{"formula": "BaHOCl", "sg": "P6₃mc, No. 186", "xc": "SG4", "V/N [A^3/atom]": 21}
{"formula": "BaZnH₂O₂At₂", "sg": "Cm, No. 8", "xc": "DFT (PBEsol)", "effective mass of electrons [m0]": 0.27}
{"formula": "TlInSeBr₆", "sg": "I4̄, No. 82", "xc": "r2SCAN meta-GGA", "largest normal-mode wavenumber at the simulation cell's Brillouin-zone center [1/cm]": 207.7}
{"formula": "SrCuO2", "sg": "Cmcm", "case": "-2% biaxial strain in the (010) plane", "xc": "DFT-LDA", "remark": "doubtful: a missing or small moment may come from starting with too little spin, or none", "N(E) within ~0.2 eV of EF [states/eV per atom]": 0.175}
{"formula": "LaGd₂In", "sg": "P4/mmm, No. 123", "xc": "r2SCAN meta-GGA", "remark": "not the ground state", "frequency of the lowest Γ-point optical mode (negative values denote imaginary frequencies) [1/cm]": -59.18}
{"formula": "Li₂KI₃", "sg": "P4̄m2, No. 115", "case": "at 4 GPa", "xc": "r2SCAN meta-GGA", "remark": "without LO-TO splitting", "highest-frequency Γ mode without LO–TO splitting [1/cm]": 425}
{"formula": "CdHg₂ZnS₄", "sg": "Cm, No. 8", "case": "under uniaxial strain of -1% in the [100] direction", "xc": "evGW@r2SCAN", "theoretical smallest valence-to-conduction band gap at the same k-point [eV]": 1.390}
{"formula": "La₃ScO", "sg": "Pm3̄m, No. 221", "xc": "DFT-LDA", "remark": "without LO-TO splitting", "highest-frequency Γ mode without LO–TO splitting [1/cm]": 342}
{"formula": "Cs₅AgO₂Te", "sg": "P4/mmm, No. 123", "xc": "DFT (PBEsol)", "second-order elastic constant C44 [GPa]": 5.41, "Poisson's ratio (Voigt–Reuss–Hill average)": 0.328, "speed of sound (longitudinal, polycrystalline) [km s⁻¹]": 2.569, "vt (polycrystal) [km s⁻¹]": 1.301, "Debye characteristic temperature from elastic data [K]": 129.6}
{"formula": "Mg₂HgZnTe₄", "sg": "R3m, No. 160", "xc": "DFT (PBEsol)", "V/N [A^3/atom]": 32}
{"formula": "Ba₂CuO₄", "sg": "I4/mmm, No. 139", "xc": "DFT-LDA", "E_form [eV per atom]": -2.1}
{"formula": "TiAs₂O₆H₂", "sg": "P3̄, No. 147", "case": "lattice fixed to that of TiAs₂O₆F₂", "xc": "HSE06+D3(BJ)", "frequency of the lowest Γ-point optical mode (negative values denote imaginary frequencies) [1/cm]": 95.64}
{"formula": "BaCuSeF", "sg": "P4/nmm, No. 129", "xc": "DFT (PBEsol)", "E_form [eV per atom]": -2.0}
{"formula": "NaAgAl2S4", "sg": "I-4", "case": "-2% biaxial strain in the (001) plane", "xc": "HSE06 hybrid DFT", "theoretical band-gap energy [eV]": 3.7}
{"formula": "MgTlBiCl6", "sg": "P312", "xc": "RS-DDH", "theoretical smallest valence-to-conduction band gap at the same k-point [eV]": 5.700}
{"formula": "MoW2N3", "sg": "R32", "xc": "PET-MAD-S 1.6 (machine-learned potential)", "bulk elastic modulus [GPa]": 325}